Calculated properties

r2SCAN meta-GGA run on tetragonal VPt7 (#139) finished: real relative permittivity (n² − k²) at 633 nm = -20, imaginary part of the dielectric function at 633 nm = 27
r2SCAN meta-GGA run on La3RhSn5 (P-62m) finished: real relative permittivity (n² − k²) at 633 nm = 0.91, imaginary part of the dielectric function at 633 nm = 19
r2SCAN meta-GGA run on monoclinic LaAuGa (#12) finished: real relative permittivity (n² − k²) at 633 nm = -1.4, imaginary part of the dielectric function at 633 nm = 18
r2SCAN meta-GGA run on Sc2CoPt (Fm-3m) finished: real relative permittivity (n² − k²) at 633 nm = -1.2, imaginary part of the dielectric function at 633 nm = 16
r2SCAN meta-GGA run on tetragonal MgRhIr2B (#123) finished: real relative permittivity (n² − k²) at 633 nm = 8.9, imaginary part of the dielectric function at 633 nm = 25
r2SCAN meta-GGA run on Ho2Mo2C3 (C2/m) finished: real relative permittivity (n² − k²) at 633 nm = -0.75, imaginary part of the dielectric function at 633 nm = 15
r2SCAN meta-GGA run on SrY4Ag5 (P4/mmm) finished: real relative permittivity (n² − k²) at 633 nm = -3.7, imaginary part of the dielectric function at 633 nm = 5.6
r2SCAN meta-GGA run on orthorhombic Nb2Ru3Sn (#65) finished: real relative permittivity (n² − k²) at 633 nm = 22, imaginary part of the dielectric function at 633 nm = 36
r2SCAN meta-GGA run on orthorhombic MgRh2B2 (#70) finished: real relative permittivity (n² − k²) at 633 nm = 2.9, imaginary part of the dielectric function at 633 nm = 22
r2SCAN meta-GGA run on tetragonal ordered Hf0.5Ti1.5Sb (#107) finished: real relative permittivity (n² − k²) at 633 nm = -1.1, imaginary part of the dielectric function at 633 nm = 15
r2SCAN meta-GGA run on Pr2Ir3Ge5 (Ibam) finished: real relative permittivity (n² − k²) at 633 nm = 6.0, imaginary part of the dielectric function at 633 nm = 15
r2SCAN meta-GGA run on Mg3Pt2Sn2 (P63/mmc) finished: real relative permittivity (n² − k²) at 633 nm = -5.1, imaginary part of the dielectric function at 633 nm = 18
r2SCAN meta-GGA run on BaRu2B2 (I4/mmm) finished: real relative permittivity (n² − k²) at 633 nm = 9.5, imaginary part of the dielectric function at 633 nm = 11
r²SCAN+rVV10 run on trigonal BaCd2SbAs (#156) finished: real relative permittivity (n² − k²) at 633 nm = 19, imaginary part of the dielectric function at 633 nm = 7.8
r2SCAN meta-GGA run on orthorhombic CuZn3 (#59) finished: real relative permittivity (n² − k²) at 633 nm = 6.9, imaginary part of the dielectric function at 633 nm = 14
r2SCAN meta-GGA run on NiPt (I4/mmm) finished: real relative permittivity (n² − k²) at 633 nm = -19, imaginary part of the dielectric function at 633 nm = 22
r2SCAN meta-GGA run on Nb4C3S (P63/mmc) finished: real relative permittivity (n² − k²) at 633 nm = -8.1, imaginary part of the dielectric function at 633 nm = 29
r2SCAN meta-GGA run on tetragonal Ti2MnCo (#123) finished: real relative permittivity (n² − k²) at 633 nm = 18, imaginary part of the dielectric function at 633 nm = 36
r2SCAN meta-GGA run on tetragonal Zr5Si2Te (#140) finished: real relative permittivity (n² − k²) at 633 nm = 3.2, imaginary part of the dielectric function at 633 nm = 18
r2SCAN meta-GGA run on orthorhombic Zr3AuN (#63) finished: real relative permittivity (n² − k²) at 633 nm = 0.84, imaginary part of the dielectric function at 633 nm = 22
r2SCAN meta-GGA run on orthorhombic La2IrPd (#38) finished: real relative permittivity (n² − k²) at 633 nm = 4.2, imaginary part of the dielectric function at 633 nm = 24
r²SCAN+rVV10 run on SrHfAs2 (R3m) finished: real relative permittivity (n² − k²) at 633 nm = 1.4, imaginary part of the dielectric function at 633 nm = 13
r2SCAN meta-GGA run on rhombohedral CaAg2Ga (#166) finished: real relative permittivity (n² − k²) at 633 nm = -11, imaginary part of the dielectric function at 633 nm = 4.8
r2SCAN meta-GGA run on rhombohedral Ru2Rh4Pd (#166) finished: real relative permittivity (n² − k²) at 633 nm = -34, imaginary part of the dielectric function at 633 nm = 35